compound, case, functional, remark, result
supported Sn_5 cluster on bare GaAs(110), "lowest total energy among the structures sampled, no cluster-surface reaction", rev-vdW-DF2, the same calculation in r2SCAN+rVV10 missed its lab check; the flat form isn't level, "average adatom–adatom binding energy per atom of the cluster, isolated-adatom reference (positive = attractive) 0.40 eV; adatom detachment energy (one atom, final state an isolated adatom) 0.75 eV; dissociation energy into adsorbed 3-atom and 2-atom clusters 0.94 eV"
supported Zn_5 cluster on bare TaC(100), "lowest total energy among the structures sampled, no cluster-surface reaction", r2SCAN+rVV10, "this method missed its lab check; a larger cell may hold a lower, longer shape", "average adatom–adatom binding energy per atom of the cluster, isolated-adatom reference (positive = attractive) 0.60 eV; adatom detachment energy (one atom, final state an isolated adatom) 0.65 eV; E/atom above the bulk metal 0.38 eV; energy released per atom on forming the adsorbed cluster from free gas-phase atoms (positive if exothermic) 1.31 eV; dissociation energy into adsorbed 3-atom and 2-atom clusters 0.91 eV"
a 3-atom In cluster on Ag(111), "lowest form found, unreacted with the surface", RPBE, the same calculation in r2SCAN+rVV10 missed its lab check, "average adatom–adatom binding energy per atom of the cluster, isolated-adatom reference (positive = attractive) 0.14 eV; adatom detachment energy (one atom, final state an isolated adatom) 0.29 eV; energy released per atom on forming the adsorbed cluster from free gas-phase atoms (positive if exothermic) 1.85 eV"
a 5-atom Ti cluster on bare β-Mo2N(001), "lowest form found, unreacted with the surface", r2SCAN+rVV10, this method missed its lab check; rests on an intact structure that is metastable against reacting with the surface; the slab's magnetism may be an artefact, "average adatom–adatom binding energy per atom of the cluster, isolated-adatom reference (positive = attractive) 0.53 eV; adatom detachment energy (one atom, final state an isolated adatom) 0.45 eV"
supported Mg_2 cluster on bare RuO2(110), "lowest total energy among the structures sampled, no cluster-surface reaction", RPBE, the same calculation in r2SCAN+rVV10 missed its lab check; the slab's magnetism may be an artefact, "average adatom–adatom binding energy per atom of the cluster, isolated-adatom reference (positive = attractive) 0.05 eV; adatom detachment energy (one atom, final state an isolated adatom) 0.10 eV; E/atom above the bulk metal -1.23 eV; energy released per atom on forming the adsorbed cluster from free gas-phase atoms (positive if exothermic) 2.57 eV"
Mn_2 on ML 1T-HfS2, "lowest total energy among the structures sampled, no cluster-surface reaction", GGA-PBEsol, the same calculation in r2SCAN+rVV10 missed its lab check; a cluster changed between flat and heaped in this method, "average adatom–adatom binding energy per atom of the cluster, isolated-adatom reference (positive = attractive) -0.36 eV; adatom detachment energy (one atom, final state an isolated adatom) -0.72 eV; energy released per atom on forming the adsorbed cluster from free gas-phase atoms (positive if exothermic) 3.05 eV"
"a 6-atom Nb cluster on hydroxylated α-Al2O3(0001), with 15.3 bridging OH per nm²", "lowest form found, unreacted with the surface", r2SCAN+rVV10, this method missed its lab check; may include a change of the surface itself; rests on an intact structure that is metastable against reacting with the surface, "average adatom–adatom binding energy per atom of the cluster, isolated-adatom reference (positive = attractive) 2.74 eV; adatom detachment energy (one atom, final state an isolated adatom) 3.63 eV; E/atom above the bulk metal 2.56 eV; energy released per atom on forming the adsorbed cluster from free gas-phase atoms (positive if exothermic) 4.20 eV; dissociation energy into adsorbed 4-atom and 2-atom clusters 4.92 eV; dissociation energy into adsorbed 3-atom and 3-atom clusters 5.91 eV"
a 5-atom Mn cluster on Cu(100), "lowest form found, unreacted with the surface", RPBE, the same calculation in r2SCAN+rVV10 missed its lab check, "average adatom–adatom binding energy per atom of the cluster, isolated-adatom reference (positive = attractive) 0.37 eV; adatom detachment energy (one atom, final state an isolated adatom) 0.44 eV; energy released per atom on forming the adsorbed cluster from free gas-phase atoms (positive if exothermic) 2.52 eV; dissociation energy into adsorbed 3-atom and 2-atom clusters 0.69 eV"
4-atom antimony cluster adsorbed on the hydrogen-passivated 4H-SiC(0001) surface (one H per outermost Si), "lowest total energy among the structures sampled, no cluster-surface reaction", HSE06+D3(BJ)//r2SCAN+rVV10, the same calculation in r2SCAN+rVV10 missed its lab check; rests on an intact structure that is metastable against reacting with the surface, "average adatom–adatom binding energy per atom of the cluster, isolated-adatom reference (positive = attractive) 2.20 eV"
"4-atom Zn cluster on hydroxylated monoclinic HfO2(-111), with 2.3 terminal OH and 2.3 bridging OH per nm²", "lowest total energy among the structures sampled, no cluster-surface reaction", r2SCAN+rVV10, this method missed its lab check, "average adatom–adatom binding energy per atom of the cluster, isolated-adatom reference (positive = attractive) 0.20 eV; adatom detachment energy (one atom, final state an isolated adatom) 0.56 eV; E/atom above the bulk metal 1.01 eV; energy released per atom on forming the adsorbed cluster from free gas-phase atoms (positive if exothermic) 0.67 eV; dissociation energy into adsorbed 2-atom and 2-atom clusters 0.61 eV"
a 3-atom Zn cluster on bare InP(110), "lowest form found, unreacted with the surface", r2SCAN+rVV10, this method missed its lab check; may include a change of the surface itself; the intact adatom is only metastable, "average adatom–adatom binding energy per atom of the cluster, isolated-adatom reference (positive = attractive) 0.07 eV; adatom detachment energy (one atom, final state an isolated adatom) 0.35 eV"
Fe5 adsorbed on clean wurtzite ZnO(10-10), "lowest total energy among the structures sampled, no cluster-surface reaction", GGA-PBEsol, the same calculation in r2SCAN+rVV10 missed its lab check, "average adatom–adatom binding energy per atom of the cluster, isolated-adatom reference (positive = attractive) 1.35 eV; adatom detachment energy (one atom, final state an isolated adatom) 2.00 eV; E/atom above the bulk metal 1.74 eV; energy released per atom on forming the adsorbed cluster from free gas-phase atoms (positive if exothermic) 3.91 eV"